DFT results

With DFT-PBEsol, we obtain for GaSn₁₁ (space group Cm, no. 8) a shortest distance from Ga to its first shell of neighbours of 2.826 Å and a longest distance from Ga to its first shell of neighbours of 3.381 Å.
With DFT-PBEsol, we obtain for CaSrHf2O6 (space group P4/mmm) a calculated smallest direct gap of 3.956 eV.
Calculations on AlC₂CuO₆ (space group R3̄, no. 148) with MACE-MPA-0 (machine-learned potential) yield a volume of 9.7 Å³ per atom.
With DFT-PBEsol, we obtain for Al₂Cu₅Ni (space group R3̄m, no. 166) ((112̄0) in-plane biaxial strain of -1%) a volume of 11.7 Å³ per atom.
With DFT-PBE, we obtain for AgAu₅ (space group P2/m, no. 10) a calculated band gap of 0.00 eV.
With PET-MAD-S 1.6 (machine-learned potential), we obtain for Co₄Nb₂TaTi (space group Amm2, no. 38) (-1.6% [001] uniaxial strain) an energy relative to the unstrained cell of 2.130 meV/atom and a uniaxial stress, positive in tension of -3.174 GPa.
With GW (G0W0 from PBEsol), we obtain for GaP a calculated smallest direct gap of 2.396 eV. In experiments on GaP (F-43m), the smallest direct gap is 2.9 eV.
Calculations on β′-NbRu (external pressure of 12 GPa) with DFT-PBEsol yield a density of states within about 0.2 eV of the Fermi level of 1.104 states/eV per atom and a mean Fermi velocity of 4.895 10⁵ m/s.
Calculations on CaPbTe2 (space group P4/mmm) (+2.4% biaxial strain in the (001) plane) with DFT-PBE yield an electron effective mass of 0.15 electron masses.
Calculations on ordered Si₀.₃₇₅Ge₀.₆₂₅ (space group P4̄3m, no. 215) with DFT-r2SCAN yield an electron effective mass of 0.12 electron masses.
With PET-OMAD-S (machine-learned potential), we obtain for O₇TeZr₄ (space group Pmm2, no. 25) (+2.4% [010] uniaxial strain) a volume of 14.2 Å³ per atom.
With PET-OMat-S+D3(BJ) (machine-learned potential), we obtain for S₃SnZn (space group P3m1, no. 156) (P3m1 starting geometry) (remark: without LO-TO splitting) a highest zone-center phonon of 392 cm⁻¹.
With DFT-PBE, we obtain for S₁₀Ta₃V (space group Pmm2, no. 25) a volume of 22.1 Å³ per atom.
With DFT-PBEsol, we obtain for K2NiF4-type O₄SnSr₂ (space group I4/mmm, no. 139) (with the lattice vectors of Sr₂ZrO₄) a mean distance to the nearest neighbour of 2.163 Å and a mean distance from the Sn site to its 6 nearest neighbours of 2.060 Å.
With PBE0@PBE, we obtain for Al5GaAs4Sb2 (space group P1) a calculated band gap of 2.17 eV.
With r2SCAN+D4, we obtain for BiGd (space group Fm3̄m, no. 225) (remark: doubtful) a density of states within about 0.2 eV of the Fermi level of 0.096 states/eV per atom and a spin polarisation near the Fermi level of 49.55 %.